DFT results

According to PW91, the (110) surface of WMoGeSi3 (P4mm) (9.1 Å film) has a density of states within about 0.2 eV of the Fermi level of 0.476 states/eV per atom. At the DFT-PBEsol level, the point defect Sc_Sr (site 1 of 2) in ordered Ba0.25Sr0.75F2 (#12) (11.1% Sc substitution) (remark: doubtful: the moment doesn't fit the electron count, so bands are partly filled on this k-mesh) shows a net spin moment of the cell of 0.889 μB and a largest spin moment on one atom of 0.584 μB. At the DFT (LDA) level, ordered Hf0.5Ti0.5Ge (#38) shows a density of states within about 0.2 eV of the Fermi level of 0.440 states/eV per atom and a mean Fermi velocity of 3.895 10⁵ m/s. At the DFT-PBE level, an ordered Cd0.5Hg0.5Te(11-20) slab (#156) (11.5 Å thick film) shows an electron affinity of 4.18 eV.